Calculated properties

We ran HSE06 on r2SCAN+rVV10 geometries on La:HfO₂ (polar Pca2_1, 12.5% cation substitution, adjacent cation planes ⊥ a filled in sequence, compensating vacancies on 3.12% of O sites) (Hf₂₈La₄O₆₂ cell at zero stress, coherent polarization reversal in which polar layers become spacers and vice versa) (remark: not checked against measurements) and found that its polarization switching barrier is 69.6 meV per formula unit.
When wurtzite ZnO doped with 33.3% Mn on the cation sites (σ = 0, Zn₃₂Mn₁₆O₄₈ SQS (one configuration), homogeneous P reversal, wurtzite → h-BN-like → inverted wurtzite) is calculated with r²SCAN (remark: not checked against measurements; an electronic state is unsure; a structure has almost no gap, so the k-mesh may be too coarse), the polarization switching barrier is 82.8 meV per formula unit and the energy offset of the reversed-polarization state from the starting state, without dopant migration is 0.1 meV per formula unit.
When Pca2₁ Hf₀.₅Zr₀.₅O₂ with Sc on 3.12% and P on 3.12% of the cation sites (0 GPa, one Hf₁₅Zr₁₅ScPO₆₄ quasirandom supercell, lowest of the unconstrained ferroelectric switching paths found, 32 formula units) is calculated with r²SCAN (remark: not checked against measurements), the polarization switching barrier is 38.2 meV per formula unit.
When Gd-substituted polar orthorhombic HfO₂ with Gd on 6.25% of cation sites and 1.56% of the O sites vacant to compensate it ((001) film with ε_xx = ε_yy = -3% in the film plane, one Hf₃₀Gd₂O₆₃ SQS supercell, homogeneous reversal via space group Pbcm, O atoms traversing the cation planes) is calculated with r2SCAN+rVV10 (remark: not checked against measurements), the polarization switching barrier is 122.1 meV per formula unit, the energy offset of the reversed-polarization state from the starting state, without dopant migration is 3.0 meV per formula unit and the spontaneous polarization P_s (half the switched charge along c) is 65.8 μC/cm2.
When Al-substituted polar orthorhombic Hf₀.₇₅Zr₀.₂₅O₂ with Al on 6.25% of cation sites and 1.56% of the O sites vacant to compensate it (0 GPa, one Hf₂₃Zr₇Al₂O₆₃ quasirandom supercell, lowest of the unconstrained ferroelectric switching paths found, 32 formula units) is calculated with r²SCAN (remark: not checked against measurements), the polarization switching barrier is 29.6 meV per formula unit.
When polar orthorhombic (Pca21) HfO2 with Sc on 12.5% of the cation sites and compensating vacancies on 3.12% of the O sites ((111) film at 0% biaxial strain, one quasi-random Hf28Sc4O62 cell, uniform polarization reversal with the polar and spacer layers swapping roles) is calculated with r2SCAN+rVV10 (remark: not checked against measurements; the band's highest image may be no saddle), the polarization switching barrier is 63.8 meV per formula unit.
When wurtzite GaN doped with 33.3% Gd on the cation sites ((0001) film, +1% biaxial strain, Ga₃₂Gd₁₆N₄₈ SQS cell, homogeneous polarization switching via the h-BN-like structure) is calculated with PBEsol (remark: not checked against measurements), the polarization switching barrier is 293.8 meV per formula unit and the energy offset of the reversed-polarization state from the starting state, without dopant migration is 0.3 meV per formula unit.
We ran HSE06 on r2SCAN+rVV10 geometries on polar orthorhombic Hf₀.₅Zr₀.₅O₂ whose cation sites are 6.25% Al and 6.25% Gd, with 3.12% of the O sites vacant to compensate (0 GPa, one Hf₁₄Zr₁₄Al₂Gd₂O₆₂ quasirandom supercell, spatially uniform +P to −P switching, cross-plane oxygen motion through Pbcm) (remark: not checked against measurements) and found that its polarization switching barrier is 179.1 meV per formula unit.
When polar orthorhombic (Pca21) HfO2 with Y on 6.25% of the cation sites and Ta on 6.25% of the cation sites ((001) film at -2% biaxial strain, one quasi-random Hf28Y2Ta2O64 cell, uniform polarization reversal with oxygen crossing the cation planes, through Pbcm) is calculated with PBEsol (remark: not checked against measurements), the polarization switching barrier is 140.8 meV per formula unit, the energy offset of the reversed-polarization state from the starting state, without dopant migration is 0.0 meV per formula unit and the spontaneous polarization P_s (half the switched charge along c) is 66.9 μC/cm2.
We ran HSE06 on r2SCAN+rVV10 geometries on wurtzite AlN with As on 8.33% of the anion sites (stress-free, Al48N44As4 cell, lowest unconstrained path found for polarization reversal in 48 formula units) (remark: not checked against measurements) and found that its polarization switching barrier is 81.7 meV per formula unit.
We ran LDA on Mg-substituted polar orthorhombic Hf₀.₂₅Zr₀.₇₅O₂ with Mg on 3.12% of cation sites and 1.56% of the O sites vacant to compensate it (0 GPa, one Zr₂₄Hf₇MgO₆₃ quasirandom supercell, lowest of the unconstrained ferroelectric switching paths found, 32 formula units) (remark: not checked against measurements; its saddle is one of uniform reversal) and found that its polarization switching barrier is 27.4 meV per formula unit.
When Pca2₁ ZrO₂ with 12.5% Ti on the cation sites ((001) film with ε_xx = ε_yy = +2% in the film plane, one Zr₂₈Ti₄O₆₄ SQS supercell, homogeneous reversal via space group Pbcm, O atoms traversing the cation planes) is calculated with r2SCAN+rVV10 (remark: not checked against measurements), the polarization switching barrier is 138.9 meV per formula unit, the energy offset of the reversed-polarization state from the starting state, without dopant migration is 0.1 meV per formula unit and the spontaneous polarization P_s (half the switched charge along c) is 83.4 μC/cm2.
We ran HSE06 on r2SCAN+rVV10 geometries on Lu-substituted polar orthorhombic ZrO₂ with Lu on 6.25% of cation sites and 1.56% of the O sites vacant to compensate it (film orientation (111), biaxial strain +2%, one Zr₃₀Lu₂O₆₃ SQS, switching path: uniform, via tetragonal) (remark: not checked against measurements; the tetragonal structure is distorted) and found that its polarization switching barrier is 21.9 meV per formula unit.
When Pca2₁ HfO₂ with Mg on 3.12% and Nb on 6.25% of the cation sites (0 GPa, one Hf₂₉Nb₂MgO₆₄ quasirandom supercell, spatially uniform +P to −P switching, cross-plane oxygen motion through Pbcm) is calculated with LDA (remark: not checked against measurements), the polarization switching barrier is 157.1 meV per formula unit, the energy offset of the reversed-polarization state from the starting state, without dopant migration is -1.3 meV per formula unit and the spontaneous polarization P_s (half the switched charge along c) is 67.8 μC/cm2.
We ran PBEsol on Be/Sn co-substituted wurtzite GaN with cation-site fractions of 25% Be and 25% Sn (0 GPa, one Ga₂₄Be₁₂Sn₁₂N₄₈ quasirandom supercell, lowest of the unconstrained ferroelectric switching paths found, 48 formula units) (remark: not checked against measurements) and found that its polarization switching barrier is 88.7 meV per formula unit.
We ran r²SCAN on wurtzite Al0.75Sc0.25N with C on 2.08% of the anion sites and O on 2.08% of the anion sites (stress-free, one quasi-random Al36Sc12CN46O cell, lowest unconstrained path found for polarization reversal in 48 formula units) (remark: not checked against measurements) and found that its polarization switching barrier is 66.9 meV per formula unit.
We ran LDA on Mg/Hf co-substituted wurtzite AlN with cation-site fractions of 16.7% Mg and 16.7% Hf ((0001) film, 0% biaxial strain, Al₃₂Mg₈Hf₈N₄₈ SQS cell, homogeneous polarization switching via the h-BN-like structure) (remark: not checked against measurements) and found that its polarization switching barrier is 221.1 meV per formula unit, its energy offset of the reversed-polarization state from the starting state, without dopant migration is -6.7 meV per formula unit and its spontaneous polarization P_s (half the switched charge along c) is 116.4 μC/cm2.
When Li/P co-substituted wurtzite GaN with cation-site fractions of 4.17% Li and 4.17% P (0 GPa, one Ga₄₄Li₂P₂N₄₈ quasirandom supercell, lowest of the unconstrained ferroelectric switching paths found, 48 formula units) is calculated with PBEsol (remark: not checked against measurements), the polarization switching barrier is 109.4 meV per formula unit.
When wurtzite AlN with Zn on 16.7% of the cation sites and Hf on 16.7% of the cation sites ((0001) film at 0% biaxial strain, one quasi-random Al32Zn8Hf8N48 cell, lowest unconstrained path found for polarization reversal in 48 formula units) is calculated with r²SCAN (remark: not checked against measurements), the polarization switching barrier is 71.4 meV per formula unit.
We ran PBEsol on Sc-substituted polar orthorhombic Hf₀.₂₅Zr₀.₇₅O₂ with Sc on 12.5% of cation sites and 3.12% of the O sites vacant to compensate it (zero stress, single Zr₂₁Hf₇Sc₄O₆₂ SQS, homogeneous polarization switching via the tetragonal phase) (remark: not checked against measurements; probably an upper bound) and found that its polarization switching barrier is 13.8 meV per formula unit.
When Mg/Hf co-substituted wurtzite Al₀.₆₇Sc₀.₃₃N with cation-site fractions of 4.17% Mg and 4.17% Hf (σ = 0, Al₂₈Sc₁₆Hf₂Mg₂N₄₈ SQS (one configuration), homogeneous P reversal, wurtzite → h-BN-like → inverted wurtzite) is calculated with HSE06 on r2SCAN+rVV10 geometries (remark: not checked against measurements; probably an upper bound), the polarization switching barrier is 51.9 meV per formula unit.
When Sr/Si co-substituted wurtzite GaN with cation-site fractions of 4.17% Sr and 4.17% Si (σ = 0, Ga₄₄Sr₂Si₂N₄₈ SQS (one configuration), homogeneous P reversal, wurtzite → h-BN-like → inverted wurtzite) is calculated with LDA (remark: not checked against measurements), the polarization switching barrier is 475.7 meV per formula unit, the energy offset of the reversed-polarization state from the starting state, without dopant migration is 2.5 meV per formula unit and the spontaneous polarization P_s (half the switched charge along c) is 134.9 μC/cm2.
We ran LDA on Li/Si co-substituted wurtzite AlN with cation-site fractions of 8.33% Li and 16.7% Si (0 GPa, one Al₃₆Si₈Li₄N₄₈ quasirandom supercell, lowest of the unconstrained ferroelectric switching paths found, 48 formula units) (remark: not checked against measurements) and found that its polarization switching barrier is 92.3 meV per formula unit.
We ran PBEsol on wurtzite AlN with In on 4.17% of the cation sites and Lu on 4.17% of the cation sites (stress-free, one quasi-random Al44In2Lu2N48 cell, lowest unconstrained path found for polarization reversal in 48 formula units) (remark: not checked against measurements) and found that its polarization switching barrier is 83.0 meV per formula unit.
When Pca2₁ Hf₀.₅Zr₀.₅O₂ with an uncompensated oxygen-vacancy concentration of 1.56% of the O sublattice ((001) film with ε_xx = ε_yy = 0% in the film plane, one Hf₁₆Zr₁₆O₆₃ SQS supercell, homogeneous reversal via space group Pbcm, O atoms traversing the cation planes) is calculated with HSE06 on r2SCAN+rVV10 geometries (remark: not checked against measurements), the polarization switching barrier is 174.7 meV per formula unit.
We ran r²SCAN on polar orthorhombic (Pca21) Hf0.5Zr0.5O2 with Sr on 6.25% of the cation sites and Ta on 12.5% of the cation sites (stress-free, one quasi-random Hf13Zr13Ta4Sr2O64 cell, uniform polarization reversal with oxygen crossing the cation planes, through Pbcm) (remark: not checked against measurements) and found that its polarization switching barrier is 155.6 meV per formula unit, its energy offset of the reversed-polarization state from the starting state, without dopant migration is 0.0 meV per formula unit and its spontaneous polarization P_s (half the switched charge along c) is 74.3 μC/cm2.
When Y-substituted polar orthorhombic Hf₀.₂₅Zr₀.₇₅O₂ with Y on 12.5% of cation sites and 3.12% of the O sites vacant to compensate it (stress-free, one SQS (Zr₂₁Hf₇Y₄O₆₂), homogeneous switching, polar layers become spacers and spacers become polar) is calculated with r²SCAN (remark: not checked against measurements; a more distorted form of the stress-free polar phase is lower), the polarization switching barrier is 29.3 meV per formula unit, the energy offset of the reversed-polarization state from the starting state, without dopant migration is 22.0 meV per formula unit and the spontaneous polarization P_s (half the switched charge along c) is 39.9 μC/cm2.
We ran LDA on wurtzite AlN with Zn on 16.7% of the cation sites and Zr on 16.7% of the cation sites ((0001) film at -2% biaxial strain, one quasi-random Al32Zn8Zr8N48 cell, lowest unconstrained path found for polarization reversal in 48 formula units) (remark: not checked against measurements) and found that its polarization switching barrier is 71.7 meV per formula unit.
When Pca2₁ Hf₀.₅Zr₀.₅O₂ with Ba on 3.12% and W on 3.12% of the cation sites (zero stress, single Hf₁₅Zr₁₅BaWO₆₄ SQS, homogeneous polarization switching via the tetragonal phase) is calculated with PBEsol (remark: not checked against measurements; the tetragonal structure is no minimum here, so the path may pass by others), the polarization switching barrier is 45.6 meV per formula unit, the energy offset of the reversed-polarization state from the starting state, without dopant migration is -9.1 meV per formula unit and the spontaneous polarization P_s (half the switched charge along c) is 52.7 μC/cm2.
When orthorhombic Pca2₁ ZrO₂ ((101) film, in-plane biaxial strain -3%, best (lowest) unconstrained path found for reversing P in 32 f.u.) is calculated with LDA (remark: not checked against measurements), the polarization switching barrier is 32.6 meV per formula unit.
We ran LDA on Ba-substituted polar orthorhombic Hf₀.₅Zr₀.₅O₂ with Ba on 3.12% of cation sites and 1.56% of the O sites vacant to compensate it ((111) film with ε_xx = ε_yy = -3% in the film plane, one Zr₁₆Hf₁₅BaO₆₃ SQS supercell, homogeneous reversal via space group Pbcm, O atoms traversing the cation planes) (remark: not checked against measurements) and found that its polarization switching barrier is 108.0 meV per formula unit, its energy offset of the reversed-polarization state from the starting state, without dopant migration is -9.2 meV per formula unit and its spontaneous polarization P_s (half the switched charge along c) is 60.5 μC/cm2.
We ran HSE06 on r2SCAN+rVV10 geometries on Mg/Ge co-substituted wurtzite GaN with cation-site fractions of 16.7% Mg and 16.7% Ge (σ = 0, Ga₃₂Mg₈Ge₈N₄₈ SQS (one configuration), homogeneous P reversal, wurtzite → h-BN-like → inverted wurtzite) (remark: not checked against measurements) and found that its polarization switching barrier is 414.5 meV per formula unit.